Calculated properties

La$_3$Pt$_4$ [R-3]; r²SCAN; modulus of elasticity in shear 23.8 GPa; tensile modulus 66.1 GPa; Poisson's ratio (μ) 0.39; crystal density 12.2 g/cm3; B 97.1 GPa; universal anisotropy index (5G_V/G$_R$ + K$_V$/K$_R$ − 6) 0.26
Hf3Pd4As4 [Pm]; r²SCAN; plasma frequency ω$_p$ 0.92 eV; RMS Fermi velocity 2.69 ×10⁵ m/s; figure of merit ρ$_{0λ}$ 171 ×10⁻¹⁶ Ω m²; ω$_p$,min 0.66 eV; highest plasma frequency ω$_p$ in any direction 1.10 eV; ρλ along the most favorable axis 106 ×10⁻¹⁶ Ω m²